formula; case; functional; remark; activation energy relative to the separately adsorbed reactants [eV]
reaction Rh(EtCp)(CO)2* + O* → Rh(EtCp)(CO)* + CO2* on Rh(111) precovered with 7.6 O per nm²; in-plane cell area 1.57 nm²; rev-vdW-DF2; "this method missed its lab check on clean surfaces' barriers; the layer rearranges into a higher form than its reference, and a lower one may exist; the layer has a lower arrangement that the search missed; the search may have missed a lower arrangement of the layer"; 0.96